Simulation summary

Within RPBE ΔSCF on r2SCAN+rVV10 geometries, a surface Ni atom (bonded to 4 Si, and to Cl of the adsorbate; 0.2 Å above the adsorbate-free surface's top heavy atom; one of 2 alike) beside intact adsorbed SiH2Cl2 on clean NiSi(010) (Pnma setting, b the shortest axis) (surface concentration Γ = 0.89 nm⁻²) (remark: its lab check passed, but had no case like this; the thin slab distorts; the surface is metastable, as it has a lower form; its calibration, in a metal, may not carry over; at best metastable, as a reacted form is lower) is found to have a core-level Ni 2p3/2 binding energy (from the Fermi level, calibrated to one measured line) of 852.83 eV.
A surface Ni atom (bonded to 6 Al and 4 Ni, and to Ti of the adsorbate; 0.2 Å below the adsorbate-free surface's top heavy atom) beside intact adsorbed TiCl4 on pristine NiAl (110) facet (surface concentration Γ = 1.08 nm⁻²) was studied in PBEsol ΔSCF on r2SCAN+rVV10 geometries (remark: its lab check passed, but had no case like this), where its core-level Ni 2p3/2 binding energy (from the Fermi level, calibrated to one measured line) equals 853.41 eV and its core-level Ni 2p3/2 binding-energy shift (relative to the substrate's own line) equals 0.53 eV.